{"compound": "ScTi2Se6", "space_group": "P-31m", "system": "element: Mg", "method": "r2SCAN+rVV10", "average binding energy Eb of Mg inserted into the lattice voids [eV]": 2.67, "average open-circuit voltage (OCV) for Mg insertion [V]": 1.34, "volumetric strain ΔV/V0 due to filling with Mg [%]": 9.4, "magnesium atoms accommodated per host formula unit": 1, "E_hull of the Mg-filled phase (that phase excluded from the hull) [meV atom⁻¹]": 36}
{"compound": "TiSe2", "space_group": "R3m", "system": "element: Mg", "method": "r2SCAN+rVV10", "average binding energy Eb of Mg inserted into the lattice voids [eV]": 1.46, "average open-circuit voltage (OCV) for Mg insertion [V]": 0.73, "volumetric strain ΔV/V0 due to filling with Mg [%]": 6.5, "magnesium atoms accommodated per host formula unit": 0.33, "E_hull of the Mg-filled phase (that phase excluded from the hull) [meV atom⁻¹]": 102}